## hexagonal Hf4C2SiGe in P-6m2, neutral germanium-on-carbon antisite, 32-atom supercell, elemental reference states
PET-MAD-S 1.6 (machine-learned potential) results
defect formation enthalpy ΔH_f: 3.2 eV

## monoclinic HfSnS3Te in Cm, neutral sulfur-on-tellurium antisite (next to 3 Hf), 24-atom supercell, elemental reference states
rVV10 results
defect formation enthalpy ΔH_f: -1.3 eV